According to r2SCAN + Kubo-Greenwood on PBEsol geometries, Ag randomly substituted for Mo in Mo (#229) (defect-to-lattice-site ratio 12.0:100, frozen ions, orientationally averaged) has a residual (zero-temperature) resistivity of 63.5 micro-ohm cm and a ρ_res/c (c = defect concentration) of 5.3 μΩ cm per % of sites.

At the LDA + Kubo-Greenwood on PBEsol geometries level, randomly placed Cu atoms on W sites in WC (P-6m2) (11.8 per 100 lattice sites, or 24% of the W sites, atoms at rest, averaged over directions) shows a residual (zero-temperature) resistivity of 254 micro-ohm cm and a ρ_res/c (c = defect concentration) of 22 μΩ cm per % of sites.

According to PBEsol + Kubo-Greenwood, amorphous Ti48Si12C40 (melt-quenched, atoms at rest) (remark: the same calculation in r2SCAN missed its lab check on glasses; some light atoms bonded to each other; a learned potential made the glass) has a ρ(T → 0) of 224 micro-ohm cm.

According to PBEsol + Kubo-Greenwood, Co randomly substituted for Al in Al (#225) (2.9 defects per 100 lattice sites, initialized ferromagnetically, no phonons, orientationally averaged, Mott two-current model without spin mixing) (remark: spin mixing could raise it) has a residual (zero-temperature) resistivity of 9.3 micro-ohm cm and a ρ_res/c (c = defect concentration) of 3.2 μΩ cm per % of sites.

At the r2SCAN + Kubo-Greenwood on PBEsol geometries level, Ta randomly substituted for Sc in ScAl3 (#221) (Sc-site fraction 23%, overall site fraction 5.8/100, no phonons, direction-averaged) shows a residual (zero-temperature) resistivity of 26.7 micro-ohm cm and a ρ_res/c (c = defect concentration) of 4.6 μΩ cm per % of sites.

According to PBEsol + Kubo-Greenwood, a-Ti36Al54N10 (melt-quenched, static structure) (remark: the same calculation in r2SCAN missed its lab check on glasses; a learned potential made the glass) has a ρ(T → 0) of 177 micro-ohm cm.

At the LDA + Kubo-Greenwood on PBEsol geometries level, Mo randomly substituted for W in W (#229) (defect-to-lattice-site ratio 12.0:100, frozen ions, orientationally averaged) (remark: the extrapolation to zero broadening is over 20% unsure; may be somewhat high, as the method gives the perfect crystal a resistivity too; spin-orbit coupling, which is left out, would probably raise it) shows a residual (zero-temperature) resistivity of 0.77 micro-ohm cm and a ρ_res/c (c = defect concentration) of 0.064 μΩ cm per % of sites.

According to PBEsol + Kubo-Greenwood, amorphous Ru36Ta54C10 (melt-quenched, atoms at rest) (remark: the same calculation in r2SCAN missed its lab check on glasses; a learned potential made the glass) has a ρ(T → 0) of 147 micro-ohm cm.

According to PBEsol + Kubo-Greenwood, disorder due to antisite defects in ZrSi2 (#63) (chemical long-range order 0.49 on a scale from 0 for random to 1 for ordered, stationary atoms, mean over directions) (remark: not checked against measurements; the lattice partly rebuilt itself on relaxing; a cell changed shape, which a film might not allow; not fully relaxed) has a residual (zero-temperature) resistivity of 170 micro-ohm cm.

At the r2SCAN + Kubo-Greenwood on PBEsol geometries level, Ru randomly substituted for Zr in ZrN (#225) (Zr-site fraction 24%, overall site fraction 12.0/100, no phonons, direction-averaged) (remark: the true value may be far higher, owing to localization) shows a residual (zero-temperature) resistivity of 385 micro-ohm cm and a ρ_res/c (c = defect concentration) of 32 μΩ cm per % of sites.

According to PBEsol + Kubo-Greenwood, a-Mo72Si18O10 (melt-quenched, static structure) (remark: the same calculation in r2SCAN missed its lab check on glasses; a learned potential made the glass) has a ρ(T → 0) of 147 micro-ohm cm.

At the LDA + Kubo-Greenwood on PBEsol geometries level, randomly placed W atoms on Ni sites in NiSi (Pnma) (12.0 per 100 lattice sites, or 24% of the Ni sites, atoms at rest, averaged over directions) (remark: a cell changed shape, which a film might not allow) shows a residual (zero-temperature) resistivity of 199 micro-ohm cm and a ρ_res/c (c = defect concentration) of 17 μΩ cm per % of sites.

At the PBEsol + Kubo-Greenwood level, C atoms randomly occupying interstitial sites in AlTi (#123) (defect-to-lattice-site ratio 5.9:100, frozen ions, orientationally averaged) (remark: not checked against measurements) shows a residual (zero-temperature) resistivity of 44.0 micro-ohm cm and a ρ_res/c (c = defect concentration) of 7.5 μΩ cm per % of sites.

According to r2SCAN + Kubo-Greenwood on PBEsol geometries, randomly placed Ir atoms on Ta sites in Ta (Im-3m) (3.0 per 100 lattice sites, atoms at rest, averaged over directions) has a residual (zero-temperature) resistivity of 6.3 micro-ohm cm and a ρ_res/c (c = defect concentration) of 2.1 μΩ cm per % of sites.

According to r2SCAN + Kubo-Greenwood on PBEsol geometries, randomly placed Pd atoms on Ru sites in Ru (P63/mmc) (12.0 per 100 lattice sites, atoms at rest, averaged over directions) has a residual (zero-temperature) resistivity of 23.0 micro-ohm cm and a ρ_res/c (c = defect concentration) of 1.9 μΩ cm per % of sites.

According to PBEsol + Kubo-Greenwood, a-Mo60N15O25 (melt-quenched, static structure) (remark: the same calculation in r2SCAN missed its lab check on glasses; a learned potential made the glass) has a ρ(T → 0) of 231 micro-ohm cm.

According to r2SCAN + Kubo-Greenwood on PBEsol geometries, randomly placed Co vacancies in Co2Si (Pnma) (6.2 per 100 lattice sites, or 9% of the Co sites, begun with parallel moments, atoms at rest, averaged over directions, two spin channels in parallel) (remark: may be somewhat high, as the method gives the perfect crystal a resistivity too; spin mixing could raise it; unreliable and perhaps mostly an artifact, as the method gives even the perfect crystal a sizable resistivity; the host has few or slow carriers, so it may be off severalfold; any ferromagnetism of this host is weak, and may not be real; this functional tends to overestimate metals' moments) has a residual (zero-temperature) resistivity of 114 micro-ohm cm and a ρ_res/c (c = defect concentration) of 18 μΩ cm per % of sites.

At the PBEsol + Kubo-Greenwood level, Cl randomly substituted for Co in CoSi2 (#225) (Co-site fraction 36%, overall site fraction 12.1/100, no phonons, direction-averaged) (remark: the true value may be far higher, owing to localization; the lattice partly rebuilt itself on relaxing; a cell changed shape, which a film might not allow; not fully relaxed) shows a residual (zero-temperature) resistivity of 430 micro-ohm cm and a ρ_res/c (c = defect concentration) of 36 μΩ cm per % of sites.

According to r2SCAN + Kubo-Greenwood on PBEsol geometries, Al randomly substituted for Pt in Al2Pt (#225) (Pt-site fraction 17%, overall site fraction 5.8/100, no phonons, direction-averaged) (remark: spin-orbit coupling, which is left out, would probably raise it) has a residual (zero-temperature) resistivity of 16.5 micro-ohm cm and a ρ_res/c (c = defect concentration) of 2.8 μΩ cm per % of sites.

At the PBEsol + Kubo-Greenwood level, a-Ti54W36N10 (melt-quenched, static structure) (remark: the same calculation in r2SCAN missed its lab check on glasses; a learned potential made the glass) shows a ρ(T → 0) of 144 micro-ohm cm.

At the r2SCAN + Kubo-Greenwood on PBEsol geometries level, Mo randomly substituted for Ti in TiSi2 (#70) (Ti-site fraction 9%, overall site fraction 2.9/100, no phonons, direction-averaged) (remark: the extrapolation to zero broadening is over 20% unsure) shows a residual (zero-temperature) resistivity of 20.9 micro-ohm cm and a ρ_res/c (c = defect concentration) of 7.3 μΩ cm per % of sites.

According to r2SCAN + Kubo-Greenwood on PBEsol geometries, randomly placed Ag atoms on Rh sites in Rh (Fm-3m) (5.8 per 100 lattice sites, atoms at rest, averaged over directions) has a residual (zero-temperature) resistivity of 13.3 micro-ohm cm and a ρ_res/c (c = defect concentration) of 2.3 μΩ cm per % of sites.

At the PBEsol + Kubo-Greenwood level, a-Ta48Ti12N40 (melt-quenched, static structure) (remark: the same calculation in r2SCAN missed its lab check on glasses; one sample is partly crystalline; a learned potential made the glass) shows a ρ(T → 0) of 218 micro-ohm cm.

According to PBEsol + Kubo-Greenwood, B randomly substituted for N in TiN (#225) (N-site fraction 24%, overall site fraction 12.0/100, no phonons, direction-averaged) has a residual (zero-temperature) resistivity of 30.5 micro-ohm cm and a ρ_res/c (c = defect concentration) of 2.5 μΩ cm per % of sites.